Computed values

formula  space group  system  theory  remark  result
Ti3InO  Cmcm, orthorhombic  -  mBEEF  -  electronic density of states near the Fermi level (within about 0.4 eV) 0.617 states/eV per atom
MgY3Pd2CuAl2  Amm2  neutral Cu-on-Pd antisite, 36-atom cell  WC  -  electronic density of states near the Fermi level (within about 0.4 eV) 0.639 states/eV per atom
Ta5VC3  P3m1, trigonal  neutral missing tantalum atom (Va_{Ta}) (site 2 of 5), 36-atom cell  PBEsol  -  electronic density of states near the Fermi level (within about 0.4 eV) 0.426 states/eV per atom
CaY3Ni8  Cm, monoclinic  -  PBEsol  -  electronic density of states near the Fermi level (within about 0.4 eV) 0.780 states/eV per atom
CaPd6Sn6  C2/m, monoclinic  indium at the tin position (InSn) (site 2 of 3), 1 in 12  PBEsol  -  electronic density of states near the Fermi level (within about 0.4 eV) 0.428 states/eV per atom
Sc3PtAu2In3  P31m, trigonal  cadmium at the gold position (CdAu), 1 in 6  mTASK  -  electronic density of states near the Fermi level (within about 0.4 eV) 0.329 states/eV per atom
Ca2AgZn3Sn4  P-4m2, tetragonal  neutral missing tin atom (VSn) (site 1 of 3), 30-atom cell  r2SCAN+rVV10  doubtful: a label or description may not fit the structure that was computed  electronic density of states near the Fermi level (within about 0.4 eV) 0.327 states/eV per atom
NbW5Mo2  C2/m, monoclinic  neutral niobium antisite on the tungsten site (NbW) (next to 2 Nb and 6 W), 24-atom cell  PBEsol  -  electronic density of states near the Fermi level (within about 0.4 eV) 0.469 states/eV per atom
θ-MnN  -  zinc at the manganese position (ZnMn), 1 in 16  PBEsol  -  electronic density of states near the Fermi level (within about 0.4 eV) 0.504 states/eV per atom; spin polarisation near the Fermi level 1.32 %; total spin magnetic moment of the cell 4.272 Bohr magnetons; maximum local spin moment 2.819 Bohr magnetons
Ti2TaW2N5  P3m1, trigonal  neutral missing tantalum atom (VTa), 40-atom cell  HSE06  -  electronic density of states near the Fermi level (within about 0.4 eV) 0.292 states/eV per atom
Au5AgGa  P4/mmm, tetragonal  -  HSE12  -  electronic density of states near the Fermi level (within about 0.4 eV) 0.227 states/eV per atom
AgCu2Zn3  P4/mmm, tetragonal  neutral missing copper atom (VCu), 24-atom cell  LDA  -  electronic density of states near the Fermi level (within about 0.4 eV) 0.262 states/eV per atom
PtPd3Ga4  R3  neutral Pd-on-Pt antisite, 32-atom cell  r²SCAN  -  electronic density of states near the Fermi level (within about 0.4 eV) 0.254 states/eV per atom
WTiSi2C4  P3m1, trigonal  tin at the silicon position (SnSi) (site 2 of 2), 12.5% Sn  r²SCAN  -  electronic density of states near the Fermi level (within about 0.4 eV) 0.253 states/eV per atom
Hf7ZrN8  P-1, triclinic  neutral missing hafnium atom (VHf) (site 4 of 4), 32-atom cell  HSE06  -  electronic density of states near the Fermi level (within about 0.4 eV) 0.209 states/eV per atom
RuNi3Si8  Fmmm, orthorhombic  arsenic at the silicon position (AsSi), 1 in 16  HSE06  -  electronic density of states near the Fermi level (within about 0.4 eV) 0.169 states/eV per atom